According to HSE06 ΔSCF on HSE06+D3(BJ) geometries, an O atom (bonded to 3 Hf at 1.96 to 2.19 Å; 2.3 Å from the defect's centre; 1.7 Å into the amorphous HfO2 from the interface) at an O vacancy (charge +2; 2.1 Å into the amorphous HfO2 from the interface) in a stack of a-HfO₂/1L-MoS₂ heterostructure (remark: atoms' shifts narrowly missed their lab check; one small model of the interface) has a core-level O 1s binding-energy shift (relative to the same atom without the defect) of 1.10 eV.
At the r²SCAN with HSE06 band edges level, a Siᵢ center in c-BP (optimal growth conditions for doping, Si at 0 eV on a chemical-potential scale where the pure element is 0) (remark: a lower state may be missing; an unsure finite-size correction; not checked against measurements) shows a formation energy with Fermi level at valence band top (charge +3) of 6.93 eV and a formation energy with Fermi level at valence band top (charge +2) of 6.84 eV.
At the transition-state theory on r²SCAN+rVV10 level, the reaction Si-C + H2O → Si-OH + H-C of one molecule with one Si-C bond in a-SiCN:H with 21 at.% H (modeled as Si₄₆N₃₂C₂₆H₂₈) (a single 1.92 Å bond, picked for its low TS energy, between the attacked Si (bound to 2 N, 2 C) and the leaving C (bound to 1 H, 3 Si, angles to the bond 84°, 111°, 113°)) (remark: not checked against measurements; the glass is a bond-switching model; other bonds change too; this glass's gap and easiest reactions may be those of defects; the highest of 2 saddles; rough, as the saddle's unstable mode wasn't resolved; a higher saddle may lie on the way; counted from a lower form of the glass; no tunnelling or back reaction) shows a log10 of the rate per bond in s⁻¹ (in equilibrium with the gas at 1 bar, 400 °C) of 0.4 and a log10 of the rate per bond in s⁻¹ (in equilibrium with the gas at 1 bar, 900 °C) of 2.0.
At the RPBE//rev-vdW-DF2 level, CH₂C(CH)CH₂ on O/Ru(0001) at an O precoverage of 12.6 atoms/nm² (in-plane cell area 1.59 nm²) (remark: the same calculation in rev-vdW-DF2 missed its lab check on clean surfaces; the clean surface's cell may differ in width) shows a change in adsorption energy from the clean surface (positive if weaker) of 2.16 eV.